Simulation summary

We ran GGA-PBEsol on F diffusion along the Σ5 (001) twist grain boundary in bcc Mo (remark: the same calculation in r2SCAN missed its lab check) and found that its diffusion activation energy along [310], including any defect formation is 0.63 eV, its diffusion activation energy along [-130], including any defect formation is 0.63 eV, its activation energy in the easiest direction minus the bulk value is -0.02 eV and its activation energy in the easiest direction minus the bulk value, plus the segregation energy is -2.30 eV.